Simulation summary

According to DFT (LDA), PdSi2Ti2 in Immm, no. 71 has a calculated energy band gap of 0.00 eV.

At the HSE12 level, Ta3V in P4/mmm, no. 123 (at the lattice parameters of VW3) shows a calculated energy band gap of 0.00 eV.